| Formula | System | Theory | Remark | Result |
|---|---|---|---|---|
| gaseous AlH2(SiH3) | - | PBE0-D3(BJ) | - | coordination bond length Al-H, central atom to ligand 1.588 Å; coordination bond length Al-Si, central atom to ligand 2.456 Å; IAO partial charge of the central Al atom 0.59 e; q(Al) of the central atom from Bader analysis 2.12 e |
| gaseous AlHBr2⁻ | doublet, anion of: dibromohydridoaluminium | ωB97X-D3(BJ) | - | Al-H internuclear distance 1.614 Å; center–ligand internuclear distance R(Al–Br) 2.382 Å; θ_Br-Al-Br 107 deg; θ_Br-Al-H 107 deg |
| gaseous AlH(SiMe3)⁻ | singlet, anion of: hydrido(trimethylsilyl)aluminium | ωB97X-D3(BJ) | - | center–ligand internuclear distance R(Al–H) 1.690 Å; Al-Si internuclear distance 2.530 Å; θ_H-Al-Si 88 deg |
| gaseous AlH(AsH3) | name: (arsine)hydridoaluminium | ωB97X-D3(BJ) | the neutral has a lower form | center–ligand internuclear distance R(Al–H) 1.673 Å; Al-As internuclear distance 2.798 Å; θ_As-Al-H 72 deg |
| ligand-exchange intermediate for AlH(CH3)2(g) + Al(C2H5)3(g) → Al(C2H5)(CH3)2(g) + AlH(C2H5)2(g) | singlet state, after bond formation but before bond cleavage | ωB97X-D3(BJ) | - | r_Al–H (bond cleaved in the reaction) 1.72 Å; Al-H MBO (bond broken on reaction) 0.47; r_Al–C (bond cleaved in the reaction) 2.14 Å; Al-C MBO (bond broken on reaction) 0.57; Al–C distance (bond formed in the reaction) 2.16 Å; MBO of the Al–C bond that forms in the reaction 0.53 |
| gas-phase abstraction from AlH(CH3)2 by CH3 to form Al(CH3)2 and CH4 | - | ωB97X-D3(BJ) | - | length of the first reactant's aluminum–hydrogen bond undergoing reaction 1.59 Å; Mayer bond order in reactant 1 of the Al–H bond involved in the reaction 0.94; atomic charge of Al in the first reactant from Hirshfeld population analysis 0.55 e |